Calculated properties

crystal	symmetry	case	theory	remark	energy of substitution [eV]
ordered In₀.₇₅Ga₀.₂₅As	R3m	P(As) (site 4 of 4), 1 in every 16 substituted	PET-MAD-S 1.6 (machine-learned potential)	-	-0.05
Na2Au	I4/mcm	Cd substituting for Na, 1 in 16	GGA-PBE	doubtful: it includes the strain energy of another functional's geometry	0.07
SnGe	R-3m	Ga substituting for Sn, 1 in 14	PET-MAD-S 1.6 (machine-learned potential)	-	-0.19
1T-SnSe2	P-3m1	S substituting for Se, 1 in 18	PBE+D3(BJ)	-	-0.24
C15 Zn₂Zr	-	Y(Zr), 1 in every 8 substituted	PET-MAD-S 1.6 (machine-learned potential)	-	0.17
ordered Mg₀.₂₅Hg₀.₂₅Zn₀.₅S	P3m1	Sb(S) (next to 3 Hg and 1 Zn), 1 in every 16 substituted	SevenNet-0 (machine-learned potential)	-	1.40
ordered Ga₀.₇₅Al₀.₂₅As₀.₇₅Sb₀.₂₅	Pm	Cd(Al), 1 in every 4 substituted	PET-MAD-S 1.6 (machine-learned potential)	-	1.02
α-CsCl	-	Se(Cl), 1 in every 16 substituted	AM05	doubtful: it includes the strain energy of another functional's geometry	3.22
ordered Ta₀.₅Nb₀.₅N	Pmm2	C(N) (site 2 of 4), 1 in every 12 substituted	MACE-MPA-0 (machine-learned potential)	-	2.00
HfWN2	P-6m2	O substituting for N, 1 in 18	WC	doubtful: it includes the strain energy of another functional's geometry	-0.12
ordered Ga₀.₈₇₅Al₀.₁₂₅N	Cm	P(N) (site 2 of 6), 1 in every 24 substituted	DFT-LDA	doubtful: it includes the strain energy of another functional's geometry	2.78
willemite-II Si3N4	I-43d	Al substituting for Si, 1 in 24	SevenNet-l3i5 (machine-learned potential)	-	0.18